DFT results

compound & space group & functional & cell volume per atom [A^3/atom] \\
\hline
YScTa2O8 & P2 & r²SCAN & 12.2 \\